CuInP2S6-structured CuInP2S6 in the monolayer limit, in a form with no polar shift, on the polar form's lattice
functional: LDA
remark: not checked against measurements
energy difference from the polar phase: 214.43 meV per 10-atom cell